At the ωB97M-V//r²SCAN+rVV10 level, aniline adsorbed on Si(111), with one H on each top Si atom (coverage 0.87 per nm², intact) (remark: not checked against measurements) shows an adsorption energy (negative if bound) of -0.48 eV.
At the rev-vdW-DF2 level, atomic N adsorbed on Mo(110), with half a layer of O in threefold hollows (2×1) (adsorbate surface density 0.89 × 10¹⁸ m⁻²) (remark: not checked against measurements) shows an adsorption energy (negative if bound) of -6.28 eV and an adsorption energy (against half a free N2 molecule) of -1.12 eV.
According to RPBE//rev-vdW-DF2, AlCl2F adsorbate on Al-terminated γ-TiAl (110) (remark: the same calculation in rev-vdW-DF2 missed its lab check) has an adsorption energy (negative if bound) of -1.40 eV and a formation energy (against Al(s), HCl(g), HF(g) and H2(g)) of -4.50 eV.
At the r²SCAN+rVV10 level, OH adsorbed at the a-Si$_3$N$_4$ surface with 4.3 nm⁻² NH$_2$ and 4.3 nm⁻² NH (adsorbed without dissociation, 0.86/nm²) (remark: not checked against measurements; one small patch, and a learned potential made the glass; the surface is metastable, as it has a lower form; a bond of the surface opens) shows an adsorption energy (negative if bound) of -2.91 eV.
At the rev-vdW-DF2//r²SCAN+rVV10 level, SiH$_2$I$_2$ adsorbed on the clean InP(110) surface (adsorbed without dissociation, 0.68/nm²) (remark: the same calculation in r2SCAN+rVV10 missed its lab check; at best metastable, as a reacted form is lower in r2SCAN+rVV10) shows an adsorption energy (negative if bound) of -0.83 eV.
According to rev-vdW-DF2//r²SCAN+rVV10, BiCl$_3$ on hydroxylated α-cristobalite SiO$_2$(101) with 4.9 Q3 silanols per nm² (adsorbed without dissociation, 0.61/nm²) (remark: the same calculation in r2SCAN+rVV10 missed its lab check) has an adsorption energy (negative if bound) of -0.86 eV.
According to rev-vdW-DF2, SiCl3N(CH3)2 adsorbed on Si-terminated C54-TiSi2(111) (remark: this method missed its lab check) has an adsorption energy (negative if bound) of -0.67 eV and a formation energy (against CH4(g), NH3(g), SiH4(g), HCl(g) and H2(g)) of -1.75 eV.
According to r²SCAN+rVV10, atomic S adsorbed on hydroxylated monoclinic ZrO2(-111), with 4.5 bridging OH per nm² (coverage 0.75 per nm²) (remark: not checked against measurements) has an adsorption energy (negative if bound) of -2.42 eV.